First-principles data

Crystal  Symmetry  Case  measured  Theory  Remark  Result
In4BP3Sb2  R3m  -  -  DFT-PBE  -  average DOS within approximately ±0.2 eV of the Fermi level 0.158 states/eV per atom
Sn3Al  P4/mmm  -  -  DFT-PBE  -  average DOS within approximately ±0.2 eV of the Fermi level 0.530 states/eV per atom
Au  -  -  shear modulus = 27 GPa (fcc), Young's modulus = 80 GPa (fcc, 298 K), C11 = 192.3 GPa (fcc, 298 K), C12 = 157 GPa (fcc)  DFT-r2SCAN  -  average DOS within approximately ±0.2 eV of the Fermi level 0.270 states/eV per atom; average Fermi velocity 14.26 10⁵ m/s; arithmetic mean of the Voigt and Reuss shear moduli 18.31 GPa; aggregate Young's modulus Y (VRH) 52.84 GPa; elastic constant C11 168.5 GPa; elastic constant C12 146.9 GPa
TaMoSe3Te  P3m1  -0.5% uniaxial strain along [1-100]  -  DFT (LDA)  -  average DOS within approximately ±0.2 eV of the Fermi level 0.595 states/eV per atom
NiCoO2  R-3m  -  -  DFT-PBEsol  doubtful  average DOS within approximately ±0.2 eV of the Fermi level 0.454 states/eV per atom
Nb3Sn  Pm-3m  -1.5% biaxial strain in the (111) plane, other dimensions held  -  PW91  -  average DOS within approximately ±0.2 eV of the Fermi level 1.004 states/eV per atom; strain energy 9.930 meV atom⁻¹; average in-plane stress (σxx + σyy)/2 (tensile > 0) -6.137 GPa
cubic LaFeO3  -  -  -  DFT-PBEsol  -  average DOS within approximately ±0.2 eV of the Fermi level 0.481 states/eV per atom; DOS spin polarization near EF -62.82 %
Mn3Co3Si2  P-4m2  -  -  DFT (LDA)  -  average DOS within approximately ±0.2 eV of the Fermi level 1.013 states/eV per atom; DOS spin polarization near EF -32.00 %; maximum spin magnetic moment on a single atom 2.517 μB